- Ti-Rh compound TiRh (P6̄m2), with the lattice vectors of TiCo: DFT-PBE density of states N(E) averaged over approximately EF ± 0.2 eV 1.084 states/eV per atom, average electron speed at the Fermi level 3.082 10⁵ m/s
- hafnium ditelluride (HfTe₂) (P3̄m1), -3% uniaxial deformation along [11̄00]: r²SCAN+rVV10 density of states N(E) averaged over approximately EF ± 0.2 eV 0.184 states/eV per atom, average electron speed at the Fermi level 4.447 10⁵ m/s, ΔE vs. the undeformed cell 7.116 meV atom⁻¹, uniaxial stress σ (positive in tension) -2.459 GPa
- iron nickel boride (FeNiB) (Ima2), (001) biaxial strain, ε = +1.2%: LDA (VWN) density of states N(E) averaged over approximately EF ± 0.2 eV 0.816 states/eV per atom, spin polarization near the Fermi level -34.54 %, largest single-site spin moment (m_max) 1.693 Bohr magnetons
- platinum palladium nickel germanide (Pt₂PdNiGe₄) (Pm), 6 GPa: optB88-vdW density of states N(E) averaged over approximately EF ± 0.2 eV 0.296 states/eV per atom
- B3AlN2As2 (P3m1): AM05 density of states N(E) averaged over approximately EF ± 0.2 eV 0.037 states/eV per atom
- Ag-Cu-Sn compound Ag₂CuSn (Pmn2₁), +1.6% (100) biaxial strain, out-of-plane dimension fixed: DFT (LDA) density of states N(E) averaged over approximately EF ± 0.2 eV 0.281 states/eV per atom
- Ti-Nb-Co-Al compound TiNbCo₄Al₂ (Pmm2): DFT-r2SCAN density of states N(E) averaged over approximately EF ± 0.2 eV 0.837 states/eV per atom
- barium lead ruthenium oxide (BaPbRu₂O₆) (Imm2): DFT-PBE density of states N(E) averaged over approximately EF ± 0.2 eV 0.416 states/eV per atom, spin polarization near the Fermi level -34.33 %, largest single-site spin moment (m_max) 1.307 Bohr magnetons
- Co-Pd-Fe compound CoPd₂Fe (Cm): revPBE density of states N(E) averaged over approximately EF ± 0.2 eV 0.795 states/eV per atom, average electron speed at the Fermi level 3.179 10⁵ m/s, spin polarization near the Fermi level -67.09 %, largest single-site spin moment (m_max) 3.099 Bohr magnetons
- Ag-Cu-Pd-Sn compound AgCu₃Pd₂Sn₂ (R3m): DFT-PBE density of states N(E) averaged over approximately EF ± 0.2 eV 0.328 states/eV per atom
- CrWCN (P3m1): DFT-PBE density of states N(E) averaged over approximately EF ± 0.2 eV 0.522 states/eV per atom, average electron speed at the Fermi level 3.493 10⁵ m/s
- zirconium platinum nickel silicide (ZrPtNi₂Si₄) (Pm), +4.5% shear deformation between [010] and [001]: DFT (LDA) density of states N(E) averaged over approximately EF ± 0.2 eV 0.396 states/eV per atom
- B2 AuLi: DFT (LDA) density of states N(E) averaged over approximately EF ± 0.2 eV 0.250 states/eV per atom
- titanium niobium vanadium silicide (Ti₂NbVSi₄) (Pmmm): DFT-PBEsol density of states N(E) averaged over approximately EF ± 0.2 eV 0.579 states/eV per atom
- RuPt (P-6m2), at 2 GPa: DFT-r2SCAN density of states N(E) averaged over approximately EF ± 0.2 eV 1.327 states/eV per atom, average electron speed at the Fermi level 3.683 10⁵ m/s
- 1T-titanium diselenide, +1.6% (0001) biaxial strain, out-of-plane dimension fixed: DFT (LDA) density of states N(E) averaged over approximately EF ± 0.2 eV 0.315 states/eV per atom, average electron speed at the Fermi level 3.595 10⁵ m/s, ΔE vs. the undeformed cell 5.001 meV atom⁻¹, average in-plane stress (σxx + σyy)/2 (tensile > 0) 2.398 GPa
- WZrTe4 (P-6m2): optB88-vdW density of states N(E) averaged over approximately EF ± 0.2 eV 0.259 states/eV per atom
- magnesium copper oxide (MgCuO₂) (P6̄m2): AM05 (remark: doubtful: a missing or small moment may come from starting with too little spin, or none) density of states N(E) averaged over approximately EF ± 0.2 eV 0.453 states/eV per atom, average electron speed at the Fermi level 2.940 10⁵ m/s
- tungsten tantalum silicide (W₂TaSi₆) (Fmmm): DFT-PBEsol density of states N(E) averaged over approximately EF ± 0.2 eV 0.268 states/eV per atom
- La-In compound LaIn₃ (Pm3̄m): DFT-PBEsol density of states N(E) averaged over approximately EF ± 0.2 eV 0.525 states/eV per atom, isotropic shear modulus μ (Hill approximation) 32.88 GPa, VRH-averaged elastic modulus E 83.09 GPa, elastic stiffness c11 97.40 GPa, elastic stiffness c12 39.17 GPa, elastic stiffness c44 35.65 GPa
- SnMoSe₂Te₂ (P6̄m2): rev-vdW-DF2 density of states N(E) averaged over approximately EF ± 0.2 eV 0.260 states/eV per atom
- rubidium silver fluoride (RbAgF₃) (I4/mcm): optB88-vdW density of states N(E) averaged over approximately EF ± 0.2 eV 0.229 states/eV per atom
- IrNiGeSi (Pmc2₁): MS2 density of states N(E) averaged over approximately EF ± 0.2 eV 0.323 states/eV per atom
- TaHfSe4 (P-6m2), on the lattice of TaMoSe4: LDA (VWN) density of states N(E) averaged over approximately EF ± 0.2 eV 0.539 states/eV per atom